one W atom on free-standing graphene with a divacancy whose 4 rim atoms are alternately substituted by N and O, in the ground-state configuration / r²SCAN+rVV10 (remark: a lower state that displaces an atom of the sheet isn't counted) / distance of closest approach between W and N atoms 2.05 Å
gaseous W(NMe2)5 / PBE0-D3(BJ) / shortest W-N distance, centre to ligand 1.958 Å / longest W–N distance from central atom to ligand 2.019 Å / IAO charge on the central W 1.49 e / atoms-in-molecules (AIM) charge of the central W atom 2.45 e
gaseous W(NtBu)(NMe2), name: (tert-butylimido)(dimethylamido)tungsten / ωB97X-D3(BJ) (remark: a ground state's spin is unsure) / shortest W–N bond length (central atom to ligand) 1.751 Å / longest W–N distance from the central atom to a ligand 1.978 Å / N–W–N angle 143 degrees